Computed values

CoNi2 (Pm) by DFT (r2SCAN) -> shear modulus 82.5 GPa, elastic modulus (E) 220 GPa, Poisson ratio (ν) 0.33, mass density 9.22 g cm⁻³, bulk modulus 221 GPa, universal anisotropy index (5G_V/GR + KV/KR − 6) 0.80
SrCaMg4 (F-43m) by DFT (r2SCAN) -> shear modulus 19.1 GPa, elastic modulus (E) 47.0 GPa, Poisson ratio (ν) 0.23, mass density 2.08 g cm⁻³, bulk modulus 29.1 GPa, universal anisotropy index (5G_V/GR + KV/KR − 6) 0.58
monoclinic Sc₂HfNbN₄ (#10) by DFT (r2SCAN) -> shear modulus 176 GPa, elastic modulus (E) 429 GPa, Poisson ratio (ν) 0.22, mass density 7.75 g cm⁻³, bulk modulus 255 GPa, universal anisotropy index (5G_V/GR + KV/KR − 6) 0.11
orthorhombic Pd₂Tl (#62) by DFT (r2SCAN) -> shear modulus 29.2 GPa, elastic modulus (E) 81.5 GPa, Poisson ratio (ν) 0.39, mass density 13.3 g cm⁻³, bulk modulus 128 GPa, universal anisotropy index (5G_V/GR + KV/KR − 6) 1.1